Computed values

formula	symmetry	case	method	remark	result
MgZnO2 (Pmc21) with 6.25% of the Zn sites occupied by Ge (1.3×10²¹ cm⁻³)	-	ordered alloy, charge-neutral dopants repeated periodically, cell at the pristine-host r2SCAN lattice, dopant site symmetry m (Cs), spin-orbit omitted	HSE06 on r²SCAN geometries	not checked against measurements	computed forbidden energy gap of the dopant-free host 3.844 eV
OsAl	#221	freestanding (100) thin film (t = 1.95 nm), conduction along [011] at 300 K, 13 layers of atoms, each face ending in aluminum	PBEsol + non-self-consistent spin-orbit coupling on rescaled r²SCAN geometries	not checked against measurements	ballistic conductance per unit width 24.2 G₀/nm; conductance per unit cross-section in the ballistic limit 0.962 ×10¹⁵ S/m²; area-normalized ballistic conductance relative to bulk 0.769; fraction of bulk conductivity at the same constant scattering time 0.722
Ge(001) surface with a 2×1 surface unit cell and H termination	-	reaction SiH3CH3(g) + H* → SiH2CH3* + H2(g) (exchange with a surface group; the two bonds swap partners) at a surface Sn atom next to Ge, surface supercell of 2.56 nm²	HSE06-D3(BJ)//r²SCAN+rVV10	not checked against measurements; a lower path may exist	activation energy from the adsorbed state 2.12 eV; apparent activation energy (TS relative to the separated reactants) 1.76 eV; reverse barrier from the adsorbed products 2.30 eV; max(Ej − Ei) over all states i and later states j of the reaction path, including the desorbed state 2.12 eV
ordered In0.25Al0.75As	#215	substitutional niobium impurity at the aluminum site, atomically ordered alloy	DFT (r2SCAN)	the spin is unsure	on-site magnetic moment of Nb in the -1 charge state, integrated over the PAW sphere 1.72 μ_B
interstitial Si near the interface of Si4O5N2 on Si(001)	-	4.4 Å into the amorphous Si4O5N2 from interface 1, bonded to 1 N + 1 O at charge +2, bonded to 1 H + 1 N + 1 O + 1 Si at charge 0	HISS	one site in one model; one charge is only metastable; the defect moves or rebonds away from this site; the same calculation in HSE06 missed its lab check	(+2/0) charge transition level above the Si VBM -1.04 eV; (+1/0) charge transition level above the Si VBM -1.50 eV
monoclinic HfO2	#14	substitutional indium impurity at the hafnium site complexed with a substitutional nitrogen impurity at the oxygen site, charge -1, spin 1/2, on the O site with 3 Hf at a mean 2.08 Å, about C1 symmetry, nucleus: O with 4 Hf at 2.13 to 2.25 Å, 2.94 Å from the atom with the most spin	hybrid DFT (HSE06)	this charge is never the stable one	isotropic hyperfine interaction with the oxygen-17 nucleus -5.92 MHz; axial component of the ¹⁷O hyperfine tensor, (A∥ − A_iso)/2 -2.51 MHz; oxygen-17 quadrupole coupling constant (QCC) -0.66 MHz; quadrupolar asymmetry parameter ηQ 0.32; site spin magnetisation (Voronoi-cell integration) 0.015 electrons; integrated s spin density inside the atomic PAW sphere 0.001 electrons
undercoordinated Si atom with three O neighbours near the interface in model 2 of SiO2 on Si(001)	-	2.6 Å into the amorphous SiO2 from interface 1, total charge 0, reaction: Si-H + H2S → Si-SH + H2	HISS + transition-state theory with a kT/h prefactor	one path at one site in one model; more than one step, with one saddle converged; not checked against measurements	lg(kf/s⁻¹), ZPE-corrected, at 125 °C -19.1; lg(kf/s⁻¹), ZPE-corrected, at 400 °C -5.8; log10 kr (s⁻¹, ZPE-corrected, T = 125 °C) -18.3; log10 kr (s⁻¹, ZPE-corrected, T = 400 °C) -5.3
H loss from Ta(CH3)3Cl2* to give Ta(CH2)(CH3)2Cl2* and H* on the Si-terminated (10-12) facet of TaSi2 already carrying 17.7 Ta adatoms per nm²	-	A = 1.53 nm²	harmonic transition-state theory on RPBE//rev-vdW-DF2	the layer has a lower arrangement that the search missed; may be too fast, as any rise to the separated fragments isn't counted	log10 of the reactive sticking coefficient at 300 °C 0.0
the gas-phase silylation Ru(acac)2(CO)2 + SiH2Cl2 → Ru(SiHCl2)(acac)(CO)2 + Hacac	-	Hacac: acetylacetone (enol), acac: acetylacetonate	r²SCAN-D4//ωB97X-D3(BJ)	not checked against measurements	enthalpy of reaction at 298 K -10.1 kJ mol⁻¹
surface reaction Al(C2H5)I* → AlI* + C2H5* on η2 CuAl(001) (Al/Cu termination, b < c < a setting)	-	-	r²SCAN+rVV10//rev-vdW-DF2	this method puts whole depositions too far uphill	ΔE_rxn (species adsorbed separately) -0.03 eV
the reaction AlH(CH3)2* → AlH(CH3)* + CH3* on Al/Rh-terminated RhAl(110) precovered with 15.8 Rh per nm²	-	1.01 nm² cell	harmonic transition-state theory on RPBE//rev-vdW-DF2	a bond is so stretched that an adsorbate may be little more than its pieces; a pose with a barely broken bond is lower; an adsorbed state may be short-lived; it may split as it lands; the barrier may be far too high, as the top wasn't joined to the reactant; no saddle, as the path falls straight to the products	log10 kf(200 °C) in s⁻¹ 8.4; log10 kf(300 °C) in s⁻¹ 9.0; log10 kf(400 °C) in s⁻¹ 9.4
m-ZrO2	-	substitutional carbon impurity at the oxygen site complexed with a substitutional yttrium impurity at the zirconium site, charge +2, spin 1/2, on the O site with 3 Zr at a mean 2.09 Å, about C1 symmetry, nucleus: O with 1 C at 1.37 Å, 1 Zr at 2.15 Å and 1 Y at 2.30 Å, 1.37 Å from the atom with the most spin	hybrid DFT (HSE06)	-	isotropic hyperfine interaction with the oxygen-17 nucleus -13.3 MHz; axial component of the ¹⁷O hyperfine tensor, (A∥ − A_iso)/2 -21.0 MHz; oxygen-17 quadrupole coupling constant (QCC) -7.53 MHz; quadrupolar asymmetry parameter ηQ 0.49; site spin magnetisation (Voronoi-cell integration) 0.120 electrons; integrated s spin density inside the atomic PAW sphere 0.002 electrons
MoP	#187	substitutional chromium impurity at the molybdenum site	RPBE on r²SCAN geometries	not checked against measurements	solution energy of Cr relative to bulk Cr and bulk Mo 0.56 eV
reactant complex of the gas-phase oxidative addition Ru(cod)(CO)2 + CH3CH2I → Ru(C2H5)(cod)I(CO)2	-	singlet; cod: 1,5-cyclooctadiene	ωB97X-D3(BJ)	-	C-I internuclear distance for the bond broken in going from reactants to products 2.13 Å; Mayer bond order of the C–I bond broken in the reaction 1.00; distance between the Ru and C atoms that become bonded in the reaction 3.79 Å; Mayer bond index of the Ru-C bond that the reaction creates 0.00; distance between the Ru and I atoms that become bonded in the reaction 2.67 Å; Mayer bond index of the Ru-I bond that the reaction creates 0.57
amorphous In-Ga oxide (In:Ga = 1:2)	-	O atom (bonded to 1 In and 2 Ga; 3.85 Å from the defect) at an O vacancy (charge 0; the missing O was bonded to 3 Ga; nearest metals Ga at 1.5 Å, In at 2.2 Å, Ga at 2.8 Å, Ga at 2.9 Å and Ga at 3.4 Å)	LAK on r²SCAN geometries	such values missed their lab check; a learned potential made the glass	C_Q(¹⁷O) 5.15 MHz
freestanding (001)-oriented monoclinic ZrO2 (P21/c) thin film with a thickness of 6 cation layers	-	(2×1) surface supercell, unpassivated, 1 Nb_Zr + 1 N_O per 54 Å², dopants in the top cation layer	PBEsol on r²SCAN+rVV10 geometries	not checked against measurements	Nb dopant solution energy vs. monoclinic NbON taken in and monoclinic ZrO2 expelled -0.126 eV per Nb; change in the vacuum level difference across the slab relative to the undoped slab (surface closer to the dopants minus surface farther away) -0.26 eV
Ca-substituted polar orthorhombic Hf0.75Zr0.25O2 with Ca on 3.12% of cation sites and 1.56% of the O sites vacant to compensate it	-	stress-free, single Hf23Zr8CaO63 special quasirandom structure, lowest-barrier path found without constraints for polarization reversal in 32 formula units	HSE06 on r²SCAN+rVV10 geometries	not checked against measurements	activation barrier for ferroelectric switching 48.7 meV per formula unit
3-atom tin cluster on oxygen-covered Mo(110) (1/2 monolayer, three-fold hollows, 2×1)	-	no reaction with the surface	r²SCAN+rVV10	this method missed its lab check	E_upright/heaped − E_flat 0.84 eV
O-deficient site (V_O) with 2 H added, close to the a-HfO2/a-SiO2 interface	-	2.0 angstroms inside the HfO2 (amorphous) from interface 1	DFT (r2SCAN)	one site in one model; the same calculation in HSE06 missed its lab check	+2/0 CTL referenced to the VBM of amorphous HfO2 2.88 eV
interstitial F at the (112)[1-10] symmetric tilt grain boundary in C11b WSi2	-	Γ = 1/0.82 atoms/nm²	DFT (r2SCAN)	not checked against measurements; on the faces it's nearly two separate defects	ΔW_sep per solute atom (Rice-Wang), as-cleaved solute site, negative for embrittlement -3.24 eV; change in the Griffith work of interfacial separation due to the solute (solute left at the site where cleavage finds it) -0.63 J/m²; interstitial-solute surface segregation energy, bulk WSi2 reference, as-cleaved solute position (negative for favorable segregation) -6.50 eV
the sublimation Hf2(thd)2(OiPr)6(s) → Hf2(thd)2(OiPr)6(g)	-	molecular crystal, space group P-1, 1 formula unit per primitive cell, an ordered model of a disordered crystal	rev-vdW-DF2	this method missed its lab check on differences between like compounds; probably too high, as the crystal has no thermal expansion or disorder; a very soft mode may overstate the entropy and pressure	S_gas − S_solid at 298 K and 1 bar 314 J/(mol K)
alpha-Al2O3	-	substitutional magnesium impurity at the aluminum site complexed with a substitutional zirconium impurity at the aluminum site, charge +1, spin 1/2, about C1 symmetry, nucleus: Mg with 6 O at 1.89 to 2.37 Å, part of the defect, 2.37 Å from the atom with the most spin	DD-PBE0 on HSE06 geometries	-	magnesium-25 quadrupole coupling constant eQV_zz/h 11.0 MHz; site spin magnetisation (Voronoi-cell integration) 0.005 electrons
reaction Ni(tmeda)* → Ni(CH3N(CH3)CH2CHN(CH3)CH3)* + H* on Al-terminated NiAl(100)	-	tmeda: tetramethylethylenediamine	RPBE//rev-vdW-DF2	the barrier may be too low, as DFT didn't follow the whole path	activation energy from the adsorbed reactant 1.09 eV
amorphous phase of GeSe	-	reaction Ge-Ge + H2 → Ge-H + H-Ge of one molecule with one Ge-Ge bond, final state, representative 2.55 Å Ge–Ge bond, attacked Ge with 2 Se + 2 Ge neighbours, leaving Ge with 3 Se + 1 Ge neighbours at 105°, 115°, 132° to the bond	r²SCAN+rVV10	a learned potential made the glass	d(Ge_attacked–Ge_leaving) 3.81 Å; d(Ge–H) between the attacked atom and the attacking atom from the molecule 1.54 Å; distance between the attacking H of the molecule and the transferred H 2.02 Å; leaving Ge–transferred H separation 1.52 Å